Simulation summary

Ge₂C in I4₁/amd, #141 was studied in PBEsol, where its bulk modulus K equals 118 GPa.

Within r2SCAN, NbMo₂ in P3̄m1, #164 is found to have a bulk modulus K of 239 GPa.